DFT results

Crystal & Symmetry & System & Method & Remark & Result \\
\hline
lead zirconium titanium oxide Pb2ZrTiO6 & #25 & (001) plane strained biaxially by -1% & r²SCAN & doubtful & direction-averaged hole mass m_h (harmonic mean) 0.547 m_0 \\
scandium indium nitride ScInN2 & #31 & +2.4% strain applied along the [001] axis & PBEsol & - & direction-averaged hole mass m_h (harmonic mean) 1.016 m_0; elastic strain energy 2.005 meV per atom; uniaxial stress (tension positive) 1.907 GPa \\
Y2TaNbO8 & C2 & -1.5% uniaxial strain along [001] & PBEsol & - & direction-averaged hole mass m_h (harmonic mean) 1.914 m_0; elastic strain energy 2.158 meV per atom; uniaxial stress (tension positive) -3.817 GPa \\
indium gallium aluminum selenide InGaAl2Se6 & #8 & (001) plane strained biaxially by +2.4% & LDA & doubtful & direction-averaged hole mass m_h (harmonic mean) 0.711 m_0 \\
scandium gallium aluminum selenide Sc2GaAlSe6 & #146 & - & LDA & - & direction-averaged hole mass m_h (harmonic mean) 0.322 m_0 \\
ZrSn3Se8 & P-3m1 & +0.75% biaxial strain in the (0001) plane & rVV10 & doubtful: the gap is so narrow that the bands may be inverted & direction-averaged hole mass m_h (harmonic mean) 0.436 m_0 \\
CaZnO2 & R3m & - & r²SCAN & - & direction-averaged hole mass m_h (harmonic mean) 1.469 m_0 \\
barium aluminum tantalum oxide Ba2AlTaO6 & #123 & (001) plane strained biaxially by -1% & PBEsol & doubtful & direction-averaged hole mass m_h (harmonic mean) 1.408 m_0 \\
Mg3NH3 & #221 & - & LDA & - & direction-averaged hole mass m_h (harmonic mean) 1.387 m_0 \\
sodium lithium germanide Na3LiGe4 & #62 & - & PBEsol & - & direction-averaged hole mass m_h (harmonic mean) 0.357 m_0 \\
elpasolite-type Cs2AgInF6 & - & - & PBE+D3(BJ) & doubtful & direction-averaged hole mass m_h (harmonic mean) 2.092 m_0 \\
Ge3SiO8 & #5 & (001) plane strained biaxially by +2% & LDA & - & direction-averaged hole mass m_h (harmonic mean) 2.525 m_0; elastic strain energy 0.779 meV per atom; avg. in-plane stress (+ = tension) 0.763 GPa \\
theta-Al2O3 & - & (001) plane strained biaxially by +2% & WC & - & direction-averaged hole mass m_h (harmonic mean) 5.020 m_0 \\
cadmium zinc selenide CdZn4Se5 & #160 & (0001) plane strained biaxially by -0.5% & WC & - & direction-averaged hole mass m_h (harmonic mean) 0.311 m_0 \\
hafnium zirconium oxide HfZr3O8 & #47 & at p = 3 GPa & PBE & doubtful & direction-averaged hole mass m_h (harmonic mean) 0.708 m_0 \\
Sc6GaN7 & Immm & - & PBE & doubtful: the gap is so narrow that the bands may be inverted & direction-averaged hole mass m_h (harmonic mean) 0.380 m_0 \\